Computed values

formula & space group & system & functional & remark & result \\
\hline
orthorhombic silver metagermanate (Ag$_{2}$GeO$_{3}$) & P2$_{1}$2$_{1}$2$_{1}$ & - & r²SCAN & signs depend on the cell's orientation & piezoelectric stress coefficient e$_{14}$ 0.01 C/m²; piezoelectric stress coefficient e$_{25}$ -0.10 C/m²; piezoelectric stress coefficient e$_{36}$ 0.24 C/m² \\
Ni3VO4(AsO4) & C2/m & at 600 K & r²SCAN+U & - & frequency below which phonons contribute 50% of κ$_{L}$ 75 cm-1; frequency below which phonons contribute 90% of κ$_{L}$ 150 cm-1 \\
orthorhombic AgAlTeS & I2$_{1}$2$_{1}$2$_{1}$ & p-type transport & r²SCAN + SOC & - & Seebeck coefficient (1e+18 cm⁻³ doping, 600 K) 636 uV/K; Seebeck coefficient (1e+19 cm⁻³ doping, 600 K) 441 uV/K; Seebeck coefficient (1e+20 cm⁻³ doping, 600 K) 266 uV/K; Seebeck coefficient (1e+21 cm⁻³ doping, 600 K) 137 uV/K \\
cubic Sc$_{3}$MgO & Pm$\bar{3}$m & - & r²SCAN & - & ħω_max 51 meV \\
triclinic BaAu$_{2}$SnSeS$_{3}$ & P1 & - & r²SCAN+rVV10 & - & Au–S nearest-neighbor distance 2.32 Å; Sn–S nearest-neighbor distance 2.43 Å; Au–Se nearest-neighbor distance 2.44 Å; Ba–S nearest-neighbor distance 3.28 Å \\
CaC2-III & C2/m & - & r²SCAN & - & average second-order on-site IFC of Ca atoms 97 N/m; average second-order on-site IFC of C atoms 480 N/m \\
tetragonal ordered Ge$_{0.75}$Si$_{0.25}$ & P$\bar{4}$m2 & T = 300 K & r²SCAN & - & lattice thermal conductivity along the a axis 58 W/m-K; LTC along the b-axis 58 W/m-K; c-axis lattice thermal conductivity 48 W/m-K \\
monoclinic RuO(SO$_{4}$) & C2/c & - & r²SCAN & - & magnetization M 0.00 μ_B/atom \\